{"compound": "Co6Hf2ZrSi6", "space_group": "C2/m", "system": "neutral cobalt-on-silicon antisite (site 1 of 3), 30-atom cell, μ_i = μ_i(pure element)", "method": "r2SCAN meta-GGA", "energy of formation [eV]": 2.30}
{"compound": "Hf4TiC5(100)", "space_group": "I4/m", "system": "10.8-Å-thick slab", "method": "rev-vdW-DF2", "remark": "doubtful: it includes the strain energy of another functional's geometry", "specific surface energy [J/m^2]": 2.82}
{"compound": "MgMnRhPt", "system": "thin film exposing the (110) face, ≈9-Å-thick layer", "method": "HSE06 hybrid DFT", "D(E) averaged from about 0.2 eV below to about 0.2 eV above E_F [states/eV per atom]": 0.250, "spin polarisation of the electronic states near the Fermi level [%]": -19.90, "largest atomic spin magnetic moment [μB]": 4.395}
{"compound": "CaRuBN", "space_group": "P4/nmm", "method": "HSE03", "D(E) averaged from about 0.4 eV below to about 0.4 eV above E_F [states/eV per atom]": 0.407}
{"compound": "PdPt5AlIn", "space_group": "Immm", "method": "PBEsol+DMFT", "largest screened d-shell local moment in the paramagnetic phase [μB]": 0.059, "largest instantaneous d-shell magnetic moment [μB]": 0.743, "quasiparticle mass enhancement factor m*/m_b": 1.013}
{"compound": "TaGe", "space_group": "P213", "system": "(001) surface, 10.2 Å film", "method": "r2SCAN meta-GGA", "specific surface energy [J/m^2]": 1.99}
{"compound": "HfTiNbPd", "space_group": "P4mm", "method": "HSE06 hybrid DFT", "remark": "doubtful: it includes the strain energy of another functional's geometry", "E_form [eV per atom]": -0.35}
{"compound": "Cd5HgS2Se4", "space_group": "P3", "method": "DFT (PBEsol)", "arithmetic mean of the Voigt and Reuss shear moduli [GPa]": 15.43, "Young's modulus (Voigt–Reuss–Hill average) [GPa]": 42.31, "second-order elastic constant C11 [GPa]": 76.10, "second-order elastic constant C12 [GPa]": 46.52}
{"compound": "Ge4Si11C", "space_group": "Cm", "system": "neutral silicon monovacancy (site 4 of 11), 32-atom cell, μ_i = μ_i(pure element)", "method": "DFT (PBEsol)", "energy of formation [eV]": 2.50}
{"compound": "MgCdTe2(11-20)", "space_group": "R3m", "system": "6.9-Å-thick slab", "method": "HSE12", "computed band gap [eV]": 2.96}
{"compound": "cubic RbCdF3", "space_group": "Pm-3m", "system": "silver dopant on a cadmium site, 1 out of 7", "method": "DD-RSH-CAM", "remark": "doubtful: the run may have ended in a false, metastable or unconverged electronic or spin state", "computed largest spacing between adjacent energy levels near the Fermi level [eV]": 4.626, "computed HOMO-LUMO gap [eV]": 0.000, "largest atomic spin magnetic moment [μB]": 0.636}
{"compound": "Y3MnAl3Ge2", "space_group": "P-62m", "method": "MS2", "V/N [Å³ per atom]": 19.4}
{"compound": "Ba2Pt3CuGe4", "space_group": "P-4m2", "method": "HSE06 hybrid DFT", "D(E) averaged from about 0.4 eV below to about 0.4 eV above E_F [states/eV per atom]": 0.404}
{"compound": "CdZn6S7", "space_group": "R3m", "system": "bismuth dopant on a zinc site (site 2 of 6), 1 out of 18", "method": "HSE06 hybrid DFT", "computed HOMO-LUMO gap [eV]": 1.251, "M_tot per cell [μB]": 1, "largest atomic spin magnetic moment [μB]": 0.367}
{"compound": "Ga2SSeTe", "space_group": "Cm", "method": "r2SCAN meta-GGA", "computed lowest direct bandgap [eV]": 1.124}
{"compound": "MgTiIrAl(110)", "space_group": "F-43m", "system": "8.8-Å-thick slab", "method": "WC", "E_vac − E_F [eV]": 3.99}